crystal; space group; system; theory; remark; result
amorphous In-Ga-Zn-O (In:Ga:Zn = 1:1:2); -; "O atom (of a hydroxyl; neighbours In at 2.12 Å (which has 5 O), In at 2.17 Å (5 O); H at 0.981 Å; 0.98 Å from the defect) at interstitial H (charge -1; as a hydroxyl; nearest metals In at 2.5 Å, In at 2.6 Å, In at 2.8 Å, Zn at 2.8 Å and Ga at 3.0 Å)"; HSE06 on r2SCAN geometries; "such values missed their lab check; a learned potential made the glass; metals trap two of the electrons, and in HSE06 such forms are almost never as stable as charge +1; includes a lasting rearrangement of the glass"; "electric quadrupole coupling constant C_Q of the O-17 nucleus 6.27 MHz; EFG tensor asymmetry 0.65"
Ta; Im-3m; freestanding [111]-oriented nanowire, 0.57 nm in diameter,, 4 atoms per period; PBEsol on rescaled r2SCAN geometries; partly reconstructed from the ideal cut; "max. site magnetic moment 0.19 μ_B; lowest site magnetic moment (largest moment taken as positive) 0.05 μ_B; net total of the atom-resolved magnetic moments (4-atom cell) 0.48 μ_B"
alpha-GeSe; -; selenium-site tin, chemical potentials referenced to the elemental phases; r2SCAN+rVV10 with HSE06 band edges; not checked against measurements; "defect formation enthalpy with the Fermi energy at midgap 2.16 eV; thermodynamically stable charge state at EF = E_VBM + Eg/2 0.00 e"
orthorhombic Mo2C; -; -; RPBE//rev-vdW-DF2; not checked against measurements; "formation free energy at 200 °C including harmonic vibrational contributions -0.151 eV/atom; formation free energy at 300 °C including harmonic vibrational contributions -0.152 eV/atom; formation free energy at 400 °C including harmonic vibrational contributions -0.154 eV/atom"
hydrolytic cleavage of the germanium–silicon bond of the SiGe model compound Ge(SiH3)2F-SiH3 by H2O in an aqueous medium; -; microsolvated by 3 additional waters, in pure water, associative channel; r2SCAN-D4/SMD//B3LYP-D4; this method missed its lab check; "free energy of the pre-reaction complex with respect to the isolated reactants at 25 °C 14.6 kJ/mol; G_rel of the second TS (Ge–Si bond rupture with 2 H transfers, 25 °C, isolated reactants = 0) 154.5 kJ/mol; ΔG of the product complex vs. separated reactants (25 °C) 5.1 kJ/mol"
gas-phase dissociative ionization e⁻ + MoCp(NH2)2 → Mo(NH2)2⁺ + Cp + 2 e⁻; -; -; ωB97M-V//ωB97X-D3(BJ); "not checked against measurements; a ground state's spin is unsure"; thermochemical threshold at 0 K 10.29 eV
NiB; Cmcm; r2SCAN structure, axes a < c < b; LAK; -; mean Fermi velocity vF 5.80 ×10⁵ m/s
Al-terminated θ-CuAl2(110) / Si-terminated fluorite NiSi2(111) junction; -; lower crystal first, 4:7 ratio of surface cells, max. strain 2.5%, 9° between close-packed directions of adjacent crystals; PBEsol + Landauer transport; "the same calculation in r2SCAN missed its lab check on sharp joins of pure metals; an idealized interface; a lower structure may exist"; "Sharvin-corrected specific resistance 2.57 fΩ m²; average electron backscattering probability at the interface for incidence from the lower CuAl2 72.5 %; mean reflection probability, electrons incident from upper NiSi2 61.3 %; Landauer–Büttiker conductance per unit area 0.2602 ×10¹⁵ S/m²"
gas-phase dissociative electron attachment e⁻ + Si(vinyl)F → Si(vinyl)⁻ + F; -; -; B2GP-PLYP-D3(BJ)//ωB97X-D3(BJ); not checked against measurements; thermochemical threshold at 0 K 5.23 eV
O at the Σ17 (530)[001] symmetric tilt boundary in bcc Mo; -; areal solute density 1/0.87 nm⁻²; r2SCAN; not checked against measurements; energy change on moving the solute from an interstitial site in bulk Mo to its most stable site on either fracture surface -4.63 eV
(313) twin interface in TiSi2 (C54 structure); -; axes ordered a < b < c; r2SCAN; not checked against measurements; W_sep (work of separation) 2.45 J/m^2
Si(100)-(2×1) with every dimer capped by one OH and one H, the OH groups aligned on one side of the row; -; "surface O atom (bonded to Si, and to C of the adsorbate; level with the adsorbate-free surface's top heavy atom) beside reacted CF2 (turned into CHF2 (with H from the slab, on O)), adsorbed at a surface density of 0.85 × 10¹⁴ per cm²"; r2SCAN ΔSCF on r2SCAN+rVV10 geometries; other products may be lower; O 1s XPS peak position on a binding-energy scale zeroed at the adsorbate-free surface's vacuum level and calibrated with one measured line 537.04 eV
surface reaction CH3Cl_ads → CH3_ads + Cl_ads on CoSi2(110), Co/Si termination; -; -; rev-vdW-DF2; not checked against measurements; energy of reaction with all species adsorbed separately -1.23 eV
oxygen vacancy near the a-SiO2/a-InGaZnO4 interface (model 2); -; within a-SiO2, 5.7 Å beyond interface 2, first shell of 2 Si; HSE06; one site in one model; "net magnetic moment (spin only) in charge state 0 0.00 μ_B; shortest Si–Si internuclear distance across the vacancy with defect charge q = 0 2.41 Å"
cleavage of chlorine from surface-bound NiCl2, with NiCl and Cl both staying adsorbed, on NiSi2(111) terminated by silicon; -; -; rev-vdW-DF2; "this method missed its lab check; it probably has a faster way to split"; "barrier height from the adsorbed reactant to the transition state 0.06 eV; ETS relative to the gas-phase reactant -3.12 eV"
amorphous indium-gallium oxide (3:1 In:Ga); -; "O atom (bonded to 3 In; 1.81 Å from the defect) at interstitial H (charge -1; as a hydroxyl; nearest metals In at 2.5 Å, In at 2.5 Å, In at 2.8 Å, In at 3.0 Å and In at 3.1 Å)"; r2SCAN; "not checked against measurements; a learned potential made the glass; it may ionize in a larger cell; metals trap two of the electrons, and in HSE06 such forms are almost never as stable as charge +1; includes a lasting rearrangement of the glass; without the cell's charged background, about 0.2 eV higher per unit of positive charge; with the core hole its sign may differ"; "initial-state O 1s core-level binding energy shift relative to the O average in the defect-free film 0.11 eV; change in the atom's initial-state O 1s binding energy on introducing the defect 0.46 eV"
amorphous InGaZnO4 with a low mass density of 4.75 g cm⁻³; -; "In atom (neighbours O at 2.02, 2.12 and 2.14 Å; H at 1.75 Å; nearest metal Zn at 2.97 Å; 1.75 Å from the defect) at an O vacancy holding one H (charge +1; as H on metal; the missing O was bonded to 2 In and 1 Zn; nearest metals In at 2.1 Å, Zn at 2.5 Å, In at 2.6 Å, Zn at 2.9 Å and Zn at 3.7 Å)"; r2SCAN; "such values missed their lab check, which had only other elements; a learned potential made the glass"; "nuclear quadrupole interaction constant C_Q(¹¹⁵In) -405 MHz; EFG tensor asymmetry 0.35"
reaction TaCp(CO)4(g) + 2/3 Si3H8(g) → TaSi2(s) + 5/2 C2H4(g) + 4 CO(g) + 1/6 H2(g); -; -; rev-vdW-DF2; this method missed its lab check, putting depositions too far uphill; "reaction energy without zero-point or thermal corrections 2.02 eV; reaction free energy at 200 °C with each gas at 1 bar -1.31 eV; reaction free energy at 300 °C with each gas at 1 bar -2.00 eV; reaction free energy at 400 °C with each gas at 1 bar -2.68 eV"
amorphous In-Ga oxide (In:Ga = 2:1); -; "In atom (bonded to 4 O; 3.23 Å from the defect) at an O vacancy holding two H (charge +2; as one H on metal and a hydroxyl; the missing O was bonded to 3 In and 1 Ga; nearest metals In at 2.1 Å, Ga at 2.1 Å, In at 2.4 Å, In at 2.6 Å and In at 3.3 Å)"; LAK on r2SCAN geometries; "such values missed their lab check, which had only other elements; a learned potential made the glass; the sign means little, as η is near 1"; nuclear quadrupole interaction constant C_Q(¹¹⁵In) 92 MHz
clean Si(001)-2×1; -; "reaction GeH4(g) → GeH3* + H* (dissociative adsorption; GeH3 goes to the P atom and H to the Si atom) at the two atoms of one dimer (bare Si and bare P), 2.36 nm² cell"; HSE06-D3(BJ)//r2SCAN+rVV10; "r2SCAN+rVV10 missed its lab check on barriers; its electronic state is in doubt"; "Ea from the adsorbed state 0.28 eV; apparent activation energy (TS relative to the separated reactants) 0.11 eV; reverse activation barrier Ea(rev) 1.83 eV; overall reaction barrier, maximum energy rise from any state to a subsequent state 0.28 eV"
amorphous SiO2 surface bearing 4.1 OH groups per nm²; -; "reaction Ru(PhEt)(Et-chd) → Ru(PhEt)* + Et-chd (Ru(PhEt)(Et-chd) = (1-ethyl-1,4-cyclohexadiene)(ethylbenzene)ruthenium) at a full inhibitor layer of (dimethylamino)trimethylsilane (bound by SiMe3(NMe2) + H* → SiC3H9* + C2H7N; 2.8 per nm²), supercell area 1.45 nm², p_gas = 10 Pa"; transition-state theory on rev-vdW-DF2//r2SCAN+rVV10; "not checked against measurements; a higher saddle may lie on the way; crowded by its periodic images; from a constrained structure, not a true saddle; one patch of a glass that a learned potential made; other bonds change too; the constraint may raise the top; the slab has a lower form; the top is only rough; with estimated vibrations"; "log10 of the net rate per site in s⁻¹ at 150 °C, for this reaction in the absence of competing ones -46.9; log10 of the net rate per site in s⁻¹ at 250 °C, for this reaction in the absence of competing ones -38.3; log10 of the net rate per site in s⁻¹ at 350 °C, for this reaction in the absence of competing ones -32.5"
wurtzite GaN; P63mc; Li on Ga's site next to interstitial H, net spin 1 μB at charge 0 and 0 μB at charge -1; HISS; -; "total mass-weighted distortion ΔQ (0/-1) 1.95 amu^½ Å; largest shift in atomic position between the relaxed 0 and -1 charge states 0.15 Å"
In1 P1; -; indium-site sodium, most stable geometry for each charge state; HSE06; -; "relaxation volume for q = -1, EF at the VBM 7.9 Å³; relaxation volume ΔV_rel of the -1 charge state, Fermi energy at the conduction band edge -6.3 Å³; slope of defect formation energy vs. (001) biaxial tensile strain, charge state -1, Fermi level at VBM -32 meV/%; dE_f/dε for uniaxial stress ∥ [110] (ε > 0 in tension, q = -1, EF = E_VBM, min. over orientations) -26 meV/%; max ∂E_form/∂ε for [110] uniaxial stress, tension positive, maximum taken over orientations, charge state q = -1, εF = VBM -5 meV/%"
PbHfO3 with the perovskite structure; -; equilibrium R3c lattice, pseudocubic axes a, b, c from shortest to longest; r2SCAN+rVV10; not checked against measurements; "mean Hf polar displacement along the a axis 0.100 Å; avg. Hf polar shift ∥ b 0.100 Å; polar displacement parallel to c averaged over hafnium sites 0.100 Å"